First-principles data

| compound | system | theory | remark | result |
|---|---|---|---|---|
| gaseous n-C3F7I | name: heptafluoro-1-iodopropane | G0W0@ωB97X-D3(BJ)//ωB97X-D3(BJ) | not checked against measurements | binding energy of occupied level 18 (counted from the highest, with levels of like energy grouped) 39.0 eV; binding energy of occupied level 20 (counted from the highest, with levels of like energy grouped) 40.6 eV |
| gaseous SiMe3(dmae) | name: (2-dimethylaminoethoxy)trimethylsilane | G0W0@ωB97X-D3(BJ)//ωB97X-D3(BJ) | not checked against measurements | binding energy of occupied level 18 (counted from the highest, with levels of like energy grouped) 21.2 eV; binding energy of occupied level 19 (counted from the highest, with levels of like energy grouped) 21.8 eV; binding energy of occupied level 20 (counted from the highest, with levels of like energy grouped) 22.7 eV; binding energy of occupied level 21 (counted from the highest, with levels of like energy grouped) 23.0 eV; binding energy of occupied level 22 (counted from the highest, with levels of like energy grouped) 23.9 eV; binding energy of occupied level 23 (counted from the highest, with levels of like energy grouped) 28.6 eV |